Computed values

Calculations on a Zn atom (bonded to 4 O; 4.00 Å from the defect) at an O vacancy (charge 0; the missing O was bonded to 2 In and 1 Ga; nearest metals Ga at 1.2 Å, In at 1.8 Å, In at 2.6 Å, Ga at 3.3 Å and Zn at 3.6 Å) in amorphous InGaZnO4 of low density (5.53 g/cm³) with LAK on r2SCAN geometries (remark: such values missed their lab check; a learned potential made the glass) yield a quadrupole coupling C_Q of ⁶⁷Zn of 36.2 MHz.